Q: What does r²SCAN give for a Zn atom (bonded to 3 O; to 4 O without the defect; 2.44 Å from the defect) at an O vacancy (charge 0; the missing O was bonded to 1 Ga and 3 Zn; nearest metals Zn at 1.6 Å, Ga at 1.6 Å, Zn at 2.4 Å, Zn at 2.4 Å and Ga at 3.2 Å) in amorphous Ga-Zn oxide (Ga:Zn = 1:5) (remark: not checked against measurements; a learned potential made the glass; with the core hole its sign may differ)?
A: The initial-state Zn 1s core-level binding energy shift relative to the Zn average in the defect-free film is 0.49 eV and the defect-induced initial-state shift in the Zn 1s binding energy of the same atom is 0.72 eV.

Task: estimate the PBE0-D3(BJ)//ωB97X-D3(BJ) result for SbH2(NiPr2) → SbH(NiPr2) + H (gas phase) (remark: not checked against measurements).
Answer: bond dissociation energy at 0 K 2.49 eV